{"compound": "P-doped silica glass (PSG, atomic P/Si = 1/8, Si32P4O74 supercell)", "system": "reaction P-O + H2S → P-SH + H-O of one molecule with one P-O bond, one representative bond, r = 1.56 Å, attacked atom P (neighbors O ×4), leaving atom O (neighbors P ×1, Si ×1, bond angle 153°)", "method": "r²SCAN+rVV10", "remark": "the glass is a bond-switching model", "ZPE correction to the energy of the unreacted molecule next to the bond (relative to the free gas and bare glass) [eV]": 0.11, "ZPE correction to ΔE_rxn (relative to the separated gas molecule and glass) [eV]": 0.16}
{"compound": "amorphous SiBCN with 8% H (modelled as Si28B24N54C8H10)", "system": "reaction Si-N + HBr → Si-Br + H-N of one molecule with one Si-N bond, at one 1.67 Å bond picked as typical, with the attacked Si bonded to 3 N and 1 C, and the leaving N to 3 Si at angles of 124° and 140° to the bond", "method": "r²SCAN+rVV10", "remark": "the glass is a bond-switching model; other bonds change too; this glass's gap and easiest reactions may be those of defects", "ZPE correction to the energy of the unreacted molecule next to the bond (relative to the free gas and bare glass) [eV]": 0.09}
{"compound": "organosilicate glass (SiCOH) with one methyl group to each Si (modelled as Si22C22O33H66)", "system": "reaction Si-O + CH3OH → Si-OCH3 + H-O of one molecule with one Si-O bond, at one 1.63 Å bond picked as typical, with the attacked Si bonded to 3 O and 1 C, and the leaving O to 2 Si at an angle of 130° to the bond", "method": "r²SCAN+rVV10", "remark": "the glass is a bond-switching model", "ZPE correction to the energy of the unreacted molecule next to the bond (relative to the free gas and bare glass) [eV]": 0.06, "ZPE correction to the barrier measured from the separated reactants (free gas and empty glass) [eV]": -0.03, "ZPE correction to ΔE_rxn (relative to the separated gas molecule and glass) [eV]": 0.06}